First-principles data

## C-type O₉P₃Rh
r2SCAN meta-GGA results
electron effective mass m_n* (density of states): 8.2 mₑ
effective conduction band density of states (300 K): 5.9e+20 per cm³
energy offset of the second conduction band from the first: 0.00 eV
hole effective mass m_p*: 8.1 mₑ
density-of-states mass m_d* for holes: 9.1 mₑ
effective density of states in the valence band at room temperature: 6.9e+20 per cm³

## triclinic Br₈Li₂NpSr (No. 2)
r2SCAN+rVV10 results
electron effective mass m_n* (density of states): 9.7 mₑ
effective conduction band density of states (300 K): 7.5e+20 per cm³
splitting between the lowest CB and the next like-spin CB: 0.01 eV
ΔE from CBM to opposite-spin CBM: 0.62 eV
hole effective mass m_p*: 11 mₑ
density-of-states mass m_d* for holes: 5.8 mₑ

## tetragonal Br₅GaTl₄ (No. 139)
r2SCAN+rVV10 results
electron effective mass m_n* (density of states): 0.92 mₑ
effective conduction band density of states (300 K): 2.2e+19 per cm³
energy offset of the second conduction band from the first: 0.05 eV
hole effective mass m_p*: 0.61 mₑ
density-of-states mass m_d* for holes: 1.3 mₑ
effective density of states in the valence band at room temperature: 3.9e+19 per cm³

## C28H26Mn2N4O10 (P-1)
r2SCAN+rVV10 results
electron effective mass m_n* (density of states): 3.1 mₑ
effective conduction band density of states (300 K): 1.4e+20 per cm³
splitting between the lowest CB and the next like-spin CB: 0.16 eV
ΔE from CBM to opposite-spin CBM: 0.13 eV
hole effective mass m_p*: 37 mₑ
density-of-states mass m_d* for holes: 8.5 mₑ